DFT results

We ran r2SCAN on LaAlOSe2 (P4/nmm) and found that its density is 5.344 g/cm³, its mean distance to the nearest neighbour is 2.354 Å, its lattice constant a is 4.025 Å, its lattice constant c is 13.03 Å and its mean distance from the Al site to its 6 nearest neighbours is 2.692 Å. We ran PBEsol on MnCo2Al2Ga2 (F222) and found that its density is 6.727 g/cm³, its mean distance to the nearest neighbour is 2.422 Å, its lattice constant a is 7.957 Å, its lattice constant b is 7.966 Å and its lattice constant c is 11.41 Å. When LaInAl2O6 (R32) is calculated with PBEsol, the density is 6.416 g/cm³, the mean distance to the nearest neighbour is 1.971 Å, the lattice constant a is 5.274 Å, the lattice constant c is 13.01 Å and the mean distance from the In site to its 3 nearest neighbours is 2.137 Å. We ran r2SCAN on Hf4RuN4 (I4/m) and found that its density is 13.06 g/cm³, its mean distance to the nearest neighbour is 2.172 Å, its lattice constant a is 7.054 Å, its lattice constant c is 4.453 Å and its mean distance from the Ru site to its 4 nearest neighbours is 2.295 Å. We ran HSE06 on Mg4Nb2O9 (P63/m) and found that its density is 4.290 g/cm³, its mean distance to the nearest neighbour is 1.925 Å, its lattice constant a is 5.208 Å, its lattice constant c is 14.08 Å and its mean distance from the Mg site to its first shell of neighbours is 2.343 Å. We ran HSE06 on Al2OTe2 (Imm2) and found that its density is 3.716 g/cm³, its mean distance to the nearest neighbour is 2.067 Å, its lattice constant a is 4.179 Å, its lattice constant b is 11.44 Å, its lattice constant c is 6.079 Å and its mean distance from the O site to its 2 nearest neighbours is 1.696 Å. When Mn5Ga2Pb (I-4m2) is calculated with PBEsol (remark: not the ground state), the density is 9.376 g/cm³, the mean distance to the nearest neighbour is 2.578 Å, the lattice constant a is 3.952 Å, the lattice constant c is 14.09 Å and the mean distance from the Pb site to its 12 nearest neighbours is 2.757 Å. We ran HSE06 on Al2Ga2BP5 (R3m) (R3m configuration, 0% heteroatomic pairs) and found that its density is 3.203 g/cm³, its mean distance to the nearest neighbour is 2.240 Å, its lattice constant a is 3.736 Å and its lattice constant c is 92.39 Å. When Ca4SnSiO8 (Cmmm) is calculated with HSE06, the density is 4.294 g/cm³, the mean distance to the nearest neighbour is 1.967 Å, the lattice constant a is 5.336 Å, the lattice constant b is 11.87 Å, the lattice constant c is 5.315 Å and the mean distance from the Sn site to its 6 nearest neighbours is 2.008 Å. When CdMg3S2Te2 (R3m) is calculated with r2SCAN, the density is 3.714 g/cm³, the mean distance to the nearest neighbour is 2.573 Å, the lattice constant a is 4.295 Å, the lattice constant c is 42.36 Å and the mean distance from the Mg site to its 4 nearest neighbours is 2.601 Å. When CoNiAg (P3m1) is calculated with PBEsol, the density is 9.875 g/cm³, the mean distance to the nearest neighbour is 2.466 Å, the lattice constant a is 2.623 Å, the lattice constant c is 6.362 Å and the mean distance from the Ag site to its 12 nearest neighbours is 2.671 Å. We ran r2SCAN on ZnSnO2 (Pmmn) and found that its density is 6.307 g/cm³, its mean distance to the nearest neighbour is 2.136 Å, its lattice constant a is 3.090 Å, its lattice constant b is 3.113 Å, its lattice constant c is 11.83 Å and its mean distance from the Zn site to its 5 nearest neighbours is 2.168 Å. When AlGaSSe2 (P43) is calculated with HSE06, the density is 3.439 g/cm³, the mean distance to the nearest neighbour is 2.295 Å, the lattice constant a is 6.996 Å and the lattice constant c is 11.31 Å. We ran r2SCAN on SnGe12Pb3 (Pm) and found that its density is 6.253 g/cm³, its mean distance to the nearest neighbour is 2.517 Å, its lattice constant a is 7.372 Å, its lattice constant b is 4.207 Å, its lattice constant c is 14.01 Å and its β of the conventional cell is 99.89 °. We ran PBEsol on Au9InSn2 (P-6m2) and found that its density is 14.31 g/cm³, its mean distance to the nearest neighbour is 2.748 Å, its lattice constant a is 3.675 Å, its lattice constant c is 21.07 Å and its mean distance from the Au site to its 12 nearest neighbours is 3.186 Å. We ran r2SCAN on Cd2SnSe3 (P-3m1) and found that its density is 6.573 g/cm³, its mean distance to the nearest neighbour is 2.883 Å, its lattice constant a is 4.112 Å, its lattice constant c is 10.01 Å and its mean distance from the Se site to its 6 nearest neighbours is 2.903 Å. We ran r2SCAN on SC16 GaAs (Pa-3) (+1% uniaxial strain along [110]) and found that its density is 5.662 g/cm³, its mean distance to the nearest neighbour is 2.415 Å, its shortest distance from As to its first shell of neighbours is 2.413 Å, its longest distance from As to its first shell of neighbours is 2.528 Å and its mean transverse strain is -0.201 %. In experiments on unstrained GaAs (cubic, F-43m), the density is 5307 kg/m³ (single crystal). When MgK2SnS4 (P-42m) is calculated with r2SCAN, the density is 2.425 g/cm³, the mean distance to the nearest neighbour is 2.584 Å, the lattice constant a is 5.671 Å, the lattice constant c is 7.439 Å and the mean distance from the K site to its 4 nearest neighbours is 3.062 Å. When PbZnSSe (R-3m) is calculated with r2SCAN, the density is 7.134 g/cm³, the mean distance to the nearest neighbour is 2.763 Å, the lattice constant a is 3.940 Å, the lattice constant c is 39.85 Å and the mean distance from the Zn site to its 6 nearest neighbours is 2.672 Å. When Nb2WCo4Pt (Pmmm) is calculated with r2SCAN, the density is 12.55 g/cm³, the mean distance to the nearest neighbour is 2.573 Å, the lattice constant a is 3.727 Å, the lattice constant b is 3.800 Å, the lattice constant c is 7.481 Å and the mean distance from the Pt site to its 12 nearest neighbours is 2.719 Å. When SrAgSn (P-62m) is calculated with r2SCAN, the density is 6.474 g/cm³, the mean distance to the nearest neighbour is 3.078 Å, the lattice constant a is 8.021 Å, the lattice constant c is 4.339 Å and the mean distance from the Sn site to its 12 nearest neighbours is 3.357 Å. When rock-salt ZnO (Fm-3m) (uniaxial [001] strain of -0.75%) is calculated with HSE06, the density is 6.934 g/cm³, the mean distance to the nearest neighbour is 2.121 Å, the shortest distance from O to its first shell of neighbours is 2.121 Å, the longest distance from O to its first shell of neighbours is 2.143 Å and the mean transverse strain is 0.289 %. Measurements on unstrained ZnO (rock salt, Fm-3m) find a density of 6.91 g/cm³. We ran r2SCAN on Ga7P3As3Sb (Imm2) and found that its density is 4.906 g/cm³, its mean distance to the nearest neighbour is 2.422 Å, its lattice constant a is 3.989 Å, its lattice constant b is 3.991 Å, its lattice constant c is 39.43 Å and its mean distance from the Ga site to its 4 nearest neighbours is 2.443 Å. When Sc4SiPS2 (Cmme) is calculated with PBEsol, the density is 3.485 g/cm³, the mean distance to the nearest neighbour is 2.610 Å, the lattice constant a is 7.419 Å, the lattice constant b is 10.49 Å and the lattice constant c is 7.417 Å. When ScSb3S3Te3 (Pm) is calculated with r2SCAN+D3(BJ), the density is 5.106 g/cm³, the mean distance to the nearest neighbour is 2.661 Å, the lattice constant a is 7.058 Å, the lattice constant b is 4.041 Å, the lattice constant c is 10.46 Å and the β of the conventional cell is 104.1 °. We ran r2SCAN+D3(BJ) on ZnBi2Se4 (R3m) and found that its density is 6.531 g/cm³, its mean distance to the nearest neighbour is 2.696 Å, its lattice constant a is 4.133 Å, its lattice constant c is 41.20 Å and its mean distance from the Bi site to its first shell of neighbours is 2.884 Å. When WFeCo4Al2 (R-3m) is calculated with r2SCAN, the density is 9.133 g/cm³, the mean distance to the nearest neighbour is 2.468 Å, the lattice constant a is 4.087 Å, the lattice constant c is 19.97 Å and the mean distance from the W site to its 8 nearest neighbours is 2.510 Å. When Ru3Pd3Al5In (Cmm2) is calculated with r2SCAN, the density is 8.465 g/cm³, the mean distance to the nearest neighbour is 2.582 Å, the lattice constant a is 4.350 Å, the lattice constant b is 13.06 Å, the lattice constant c is 6.021 Å and the mean distance from the In site to its 14 nearest neighbours is 2.857 Å. We ran HSE06 on ordered Cd0.5Zn0.5Te (Pmm2) and found that its density is 5.607 g/cm³ and its mean distance to the nearest neighbour is 2.717 Å. When As2NbTe3 (P-3m1) is calculated with r2SCAN+rVV10, the density is 6.766 g/cm³, the mean distance to the nearest neighbour is 2.774 Å, the lattice constant a is 3.661 Å, the lattice constant c is 26.45 Å and the mean distance from the Nb site to its 3 nearest neighbours is 2.805 Å. We ran r2SCAN on Ta7Cr (I4/mmm) and found that its density is 15.87 g/cm³, its mean distance to the nearest neighbour is 2.798 Å, its lattice constant a is 4.592 Å, its lattice constant c is 13.09 Å and its mean distance from the Ta site to its first shell of neighbours is 2.954 Å. We ran r2SCAN on NiRh2Ge3 (P-3m1) and found that its density is 9.724 g/cm³, its mean distance to the nearest neighbour is 2.574 Å, its lattice constant a is 4.225 Å, its lattice constant c is 5.329 Å and its mean distance from the Ge site to its first shell of neighbours is 2.741 Å.